[r²SCAN] wolframite-type MnMoO4 (space group P2/c), -0.75% biaxial strain in the (001) plane: largest atomic spin magnetic moment = 4.373 μ_B, E(ε) − E(0) = 0.897 meV per atom, direction-averaged in-plane stress σip (positive for tension) = -1.590 GPa
[MACE-MPA-0 (machine-learned potential)] CoIrNiSi6 (space group P3m1): E_f = -0.4 eV atom⁻¹
[PBEsol] LaLuO₃ (space group P3m1), (112̄0) in-plane biaxial strain of -0.8%: me* = 1.07 m_e
[PBEsol] Fr₂AsOF₅ (space group I4mm), at 1.5 gigapascals: me* = 0.75 m_e
[rSCAN] FePdMn₂N (space group P4/mmm): total magnetic moment per atom = 2.1 μ_B/atom
[LDA] K₂ReF₆ (space group P3̄m1) (remark: doubtful: it includes the strain energy of another functional's geometry): E_f = -2.6 eV atom⁻¹
[HSE06] Hf₈Cr (space group I4/mmm), same cell size and shape as Nb₈Cr: near-Fermi-level density of states (DOS, window half-width ≈ 0.2 eV) = 0.993 states/eV per atom
[PBEsol] Ti₃VRu₂Si₄ (space group Amm2), ε_[010] = +3%, uniaxial: total magnetic moment per atom = 0.0 μ_B/atom
[r²SCAN] Zr3NiO (space group Cmcm): a-axis lattice constant = 3.336 Å, b-axis lattice constant = 10.95 Å, c-axis length = 8.788 Å, ρ_calc = 7.211 g/cm³, mean NN distance = 2.366 Å, shortest Ni–X distance (X in the first shell) = 2.649 Å
[r²SCAN] Bi₂GaS₄I (space group C2/m) (remark: doubtful): mh* (harmonic average over directions) = 1.001 m_e
[r²SCAN] Nb2SiC (space group P63/mmc), -1% biaxial strain in the (0001) plane: a-axis lattice constant = 3.195 Å, c-axis length = 12.45 Å, ρ_calc = 6.815 g/cm³, mean NN distance = 2.317 Å, shortest Si–X distance (X in the first shell) = 2.651 Å, distance from silicon to the furthest atom in its first coordination sphere = 2.651 Å
[PBEsol+DMFT] TiMn2P2 (space group I4/mmm): largest lasting magnetic moment of any d shell in the paramagnetic regime = 0.349 μ_B, largest equal-time local magnetic moment of any d shell = 1.858 μ_B, mass enhancement m*/m = 1.389